First-principles data

HSE06 gives ScB3N4 [P-43m] (P-42m order) a lattice parameter a of 3.957 Å, a crystal density of 3.576 g/cc and an average nearest-neighbor distance of 1.689 Å.
HISS predicts that CdSbI [P2_1/m] has a computed energy band gap of 0.86 eV.
HSE06 gives NiSiP2 [P-4m2] (-0.5% biaxial strain in the (001) plane) an average DOS within approximately ±0.2 eV of the Fermi level of 0.225 states/eV per atom and an average Fermi velocity of 7.802 10⁵ m/s.
r²SCAN+SOC gives Rh8HfAg3 [P3m1] an average DOS within approximately ±0.4 eV of the Fermi level of 0.925 states/eV per atom.
MACE-MPA-0 (machine-learned potential) predicts that CoVMn14 [P4/mmm] has an atomic volume of 11.4 Å^3/atom.
PBEsol gives Mo2Zr3HfSi4 [Amm2] (+2% biaxial strain in the (001) plane) an atomic volume of 17.1 Å^3/atom.
PBEsol predicts that Sc2ZnGeN4 [I-42m] has a bulk modulus of 155 GPa.
SOGGA predicts that CsCoS2 [Immm] (-2.25% biaxial strain in the (100) plane, other dimensions held) has a magnetic moment per atom of 0.21 Bohr magnetons per atom.
r2SCAN gives CdTl2Te2 [P2_1/m] an atomic volume of 36.9 Å^3/atom.
PBEsol predicts that B4NPAs2 [P-4m2] has a median of the energy distribution of optical transitions of 6.060 eV.
PBEsol predicts that WMoRuNi [Pmm2] (+0.8% uniaxial strain along [010]) has a computed energy band gap of 0.00 eV.
optPBE-vdW gives In2PdCe [Cmcm] (remark: doubtful: it includes the strain energy of another functional's geometry) a formation energy per atom of -0.52 eV per atom.
r2SCAN predicts that ScBaGeF [P4/nmm] (on the lattice of BaScSiF) has a computed energy band gap of 0.89 eV.
PBEsol predicts that Au3Mn2 [I4/mmm] (+3% biaxial strain in the (001) plane) has an average DOS within approximately ±0.2 eV of the Fermi level of 0.441 states/eV per atom, a near-EF spin polarization of -27.63 %, a largest on-site spin moment of 3.837 μ_B, a mL (most magnetic element) of -0.007 μ_B, a strain-induced change in total energy of 14.95 meV atom⁻¹ and an avg. in-plane stress (+ = tension) of 5.076 GPa.
PBEsol predicts that Cu4Ni5Co [P4/mmm] (-2.4% uniaxial strain along [100], other dimensions held) has an average nearest-neighbor distance of 2.410 Å, a shortest Ni–neighbor distance in the first coordination shell of 2.410 Å and a longest Ni–neighbour distance in the first coordination sphere of 2.492 Å.
mBEEF gives Ca2MgO3 [P-3m1] an atomic volume of 12.5 Å^3/atom.
MACE-MPA-0 (machine-learned potential) gives Ir5CuAl4 [P4/mmm] (remark: without LO-TO splitting) an ω_max(Γ) of 395 cm-1.
rev-vdW-DF2 gives ScBr2I [C2/m] a direction-averaged hole mass mh (harmonic mean) of 0.693 m_0, a G_Hill of 7.71 GPa, a modulus of elasticity (Hill average) of 19.88 GPa and an isotropic Poisson ratio (VRH) of 0.289.
r²SCAN+D3(BJ) gives TiSn2S4Se2 [C2/m] a formation energy per atom of -0.80 eV per atom.
r2SCAN predicts that Ni3S [C2/m] has an average DOS within approximately ±0.2 eV of the Fermi level of 0.925 states/eV per atom.
r2SCAN predicts that Al2Ga2BAs5 [P1] (P1 order with 63% unlike pairs) has a direction-averaged hole mass mh (harmonic mean) of 0.196 m_0 and an E_rel (reference: Cm ordering, 58% unlike pairs) of 0.050 meV atom⁻¹.
As measured, PtS (tetragonal, B17, P42/mmc) has a band gap of 0.64 eV (polycrystal, thermal gap, p-type). GFN1-xTB (tight binding) predicts that PtS [P42/mmc] (+1.5% biaxial strain in the (001) plane) (remark: doubtful: it relaxed to a cell whose proportions differ from the given one's by over 8%) has a computed energy band gap of 0.00 eV.
rev-vdW-DF2 gives SnZnTe2 [P3m1] a lattice parameter a of 4.316 Å, a lattice parameter c of 16.66 Å, a crystal density of 5.427 g/cc and an average nearest-neighbor distance of 2.733 Å.
HSE06 predicts that KNaPuCl6 [Cm] (+3% biaxial strain in the (001) plane) has a largest on-site spin moment of 4.246 μ_B.
MS-B86bl gives Pt2HfSe5Te [P3m1] (+1.5% biaxial strain in the (0001) plane, other dimensions held) a computed energy band gap of 0.00 eV.
SOGGA predicts that Al4V2Y [I4/mmm] has an average DOS within approximately ±0.2 eV of the Fermi level of 0.606 states/eV per atom.
HSE06 predicts that SnSc2Se2Te2 [C2] (C2 order) has a formation energy per atom of -1.17 eV per atom.
PBEsol gives Pd6CrMn2 [Fmmm] an atomic volume of 14.3 Å^3/atom.
r2SCAN gives 3R-copper indium oxide an electron effective mass of 0.51 m_0.
In experiments on MnGeO3 (orthopyroxene (enstatite type), Pbca), the density is 4.777 g/cm³ (X-ray lattice constants). r2SCAN predicts that MnGeO3 [Cmcm] (remark: not the ground state) has a lattice parameter a of 2.855 Å, a lattice parameter b of 9.648 Å, a lattice parameter c of 7.023 Å, a crystal density of 6.029 g/cc and an average nearest-neighbor distance of 1.958 Å.
PBEsol+SOC gives alpha-VSr2O4 (-1.5% biaxial strain in the (100) plane) a magnetic moment per atom of 0.12 Bohr magnetons per atom.
r²SCAN+D3(BJ) predicts that C14H8Se2 [P2_1/c] (on the lattice of C14H8S2) has an average nearest-neighbor distance of 1.225 Å and a mean Se-site bond distance (CN = 2) of 1.877 Å.